CuAl₃ (space group P4/mmm) was studied in r2SCAN meta-GGA, where its frequency of the lowest Γ-point optical mode (negative values denote imaginary frequencies) equals 117.7 1/cm.
WO₃ (space group Pm-3m) was studied in DFT (PBEsol), where its frequency of the lowest Γ-point optical mode (negative values denote imaginary frequencies) equals -263.3 1/cm.
PdCdInZn (space group P4mm) was studied in MACE-MPA-0 (machine-learned potential), where its frequency of the lowest Γ-point optical mode (negative values denote imaginary frequencies) equals 65.52 1/cm.
In₂Ga₂As₃Sb (space group Cm) was studied in SevenNet-l3i5 (machine-learned potential), where its frequency of the lowest Γ-point optical mode (negative values denote imaginary frequencies) equals 41.20 1/cm.
Within GFN1-xTB (tight binding), open-framework Si (Si24) is found to have a frequency of the lowest Γ-point optical mode (negative values denote imaginary frequencies) of 46.56 1/cm.
CuPt-ordered Ga₂AsSb was studied in PET-OMAD-S (machine-learned potential), where its frequency of the lowest Γ-point optical mode (negative values denote imaginary frequencies) equals 51.33 1/cm.
AgNbP₂ (space group R-3m) was studied in vdW-DF-C09, where its frequency of the lowest Γ-point optical mode (negative values denote imaginary frequencies) equals -31.43 1/cm.
Within DFT (PBEsol), rock-salt BaSe (space group Fm-3m) (+2.4% uniaxial strain along [111]) is found to have a frequency of the lowest Γ-point optical mode (negative values denote imaginary frequencies) of 103.8 1/cm, a mean electronic dielectric constant ε∞ of 5.474, a static refractive index n(0) averaged over directions of 2.340 and an extraordinary minus ordinary refractive index of 0.016. When unstrained BaSe (B1, Fm-3m) is measured, the refractive index is 2.268 (at 589 nm). When unstrained BaSe (rock-salt, Fm-3m) is measured, the electronic permittivity is 4.9.